Calculated properties

Q: What does MACE-MPA-0 (machine-learned potential) give for Ba2Mn4Pb3Ge (#38) (remark: not the ground state; doubtful: the cell and its end members may not have kept one structure)?
A: The energy of mixing ΔE_mix (reference states: BaMn2Ge2 and BaMn2Pb2, both in space group I4/mmm) is -10.81 meV atom⁻¹.